Calculated properties

Within r²SCAN, ZrTaCo2 in P21/m, No. 11 is found to have a DOS at EF with SOC of 0.69 per eV per atom and a cohesion energy calculated with SO coupling of 5.77 eV per atom.
Cu3SbF12 in Im-3m, No. 229 was studied in r²SCAN, where its DOS at EF with SOC equals 0.37 per eV per atom.
Within r²SCAN, NiRh3Pt4 in I4/mmm, No. 139 is found to have a DOS at EF with SOC of 1.25 per eV per atom and a cohesion energy calculated with SO coupling of 5.16 eV per atom.
Zr4SnC2Sb in P-6m2, No. 187 was studied in r²SCAN, where its DOS at EF with SOC equals 0.49 per eV per atom.
La2Rh4CuSb3 in P-4m2, No. 115 was studied in r²SCAN, where its DOS at EF with SOC equals 0.45 per eV per atom.
Within r²SCAN, LaAmN2 in R-3m, No. 166 is found to have a DOS at EF with SOC of 0.76 per eV per atom.
Mg8Rh2Pt in C2/m was studied in r²SCAN, where its DOS at EF with SOC equals 0.33 per eV per atom and its cohesion energy calculated with SO coupling equals 3.09 eV per atom.
MgZrCdTl in Pmmm, No. 47 was studied in r²SCAN, where its DOS at EF with SOC equals 0.38 per eV per atom.
RhPd7Pt4 in P-3m1, No. 164 was studied in r²SCAN, where its DOS at EF with SOC equals 1.61 per eV per atom.
Within r²SCAN, MgPt4Cu3 in Pmma, No. 51 is found to have a DOS at EF with SOC of 0.44 per eV per atom and a cohesion energy calculated with SO coupling of 4.56 eV per atom.
Y5SnTe4 in I4/m, No. 87 was studied in r2SCAN+rVV10, where its DOS at EF with SOC equals 0.44 per eV per atom.
Within r²SCAN, Pt2AuZn in P4/mmm, No. 123 is found to have a DOS at EF with SOC of 0.38 per eV per atom.
ScPt3Al2 in P63/mmc, No. 194 was studied in r²SCAN, where its DOS at EF with SOC equals 0.23 per eV per atom and its cohesion energy calculated with SO coupling equals 5.66 eV per atom.
Hf4Ni3As8 in P-4m2, No. 115 was studied in r²SCAN, where its DOS at EF with SOC equals 0.27 per eV per atom.
YbP5 in P21, No. 4 was studied in r²SCAN, where its DOS at EF with SOC equals 0.58 per eV per atom.
Ca2AgAu3Al4 in P-4m2, No. 115 was studied in r²SCAN, where its DOS at EF with SOC equals 0.43 per eV per atom.